Al₂₃GdSi₆O₄₈ in Pm, No. 6 by r²SCAN -> E_f -3.19 eV/atom
Cs3Zn3As2P in Cmcm, (100) surface by r²SCAN -> ionization potential 3.27 eV
OsCo₂Ta₃N in Fd3̄m, No. 227, (211) slab, non-spin-polarized by r²SCAN -> surface energy 3.02 J m-2
NbTa₃N₄ in P6̄m2, No. 187 by r²SCAN -> net magnetic moment μ 0.00 μ_B/atom